Calculated properties

DFT-r2SCAN run on La₃Zn₂Ga (P4/mmm) finished: E_f = -0.42 eV atom⁻¹